Calculated properties

PET-OMAD-S (machine-learned potential) gives VPd2 (space group Immm) a bulk modulus B of 212 GPa.